First-principles data

- monoclinic HgMgCd₂S₂Te₂ (No. 8): HSE computed E_gap 0.88 eV
- triclinic Pt₃PdSe₄S₄ (No. 2): revPBE computed E_gap 0.60 eV
- YAlGaN3 (Cc): GW (G₀W₀@PBE) computed E_gap 3.53 eV
- trigonal BiBe₂I (112̄0) (No. 156), 4.1 Å film: HSE06+D3(BJ) (remark: doubtful: the cells may differ in a second way, such as a distortion that only some of them made, so their differences needn't come from the stated change) computed E_gap 2.88 eV
- cubic PdKCsF₆ (No. 216): HSE06@PBE computed E_gap 4.48 eV
- Ga₂AlIn₃S₆, isolated sheet: PBE+D3 computed E_gap 2.22 eV
- SnGe2O6 (C2): PBEsol0 computed E_gap 5.06 eV
- monoclinic PtSnSe₄ (No. 10): LDA (VWN) computed E_gap 0.00 eV
- CaGa2As2 (R-3m), (11-20) surface, 6.1 Å film: GGA-PBEsol computed E_gap 0.00 eV
- trigonal Nb₂Ta₂Ba₅O₁₅ (No. 164): vdW-DF computed E_gap 3.24 eV
- orthorhombic AlGa₂PAs₂ (010) (No. 44), 5.9 Å film: PBEsol+D3 computed E_gap 0.27 eV
- CaMgF4 (P4/mmm): HSE06@PBE computed E_gap 8.33 eV